First-principles data

1. cubic HfAuIn (No. 216): WC formation energy -0.46 eV per atom
2. rhombohedral PdGaO₂ (No. 166): HSE06 density of states within about 0.4 eV of the Fermi level 0.081 states/eV per atom
3. cubic TaAlAg₄ (No. 216): HSE06 computed band gap 0.00 eV
4. hexagonal Ba₃MgO₄ (No. 194): PBEsol volume 18.1 Å³ per atom
5. Li2GaScO4 (P2/m): HSE06 (remark: doubtful) hole mass (harmonic mean over directions) 1.475 m_e
6. SrCaCdAsSb (Cmc21), +2% uniaxial strain along [100]: M11 computed smallest direct gap 5.246 eV
7. OsPdAs (F-43m): PBEsol density of states within about 0.2 eV of the Fermi level 0.411 states/eV per atom, mean Fermi velocity 7.511 10⁵ m/s, shear modulus (Hill average) 82.98 GPa, Young's modulus (Hill average) 221.2 GPa, elastic constant C11 367.1 GPa, elastic constant C12 147.7 GPa
8. MgSc2O (R3m): r2SCAN (remark: without LO-TO splitting) highest zone-center phonon frequency 431 cm⁻¹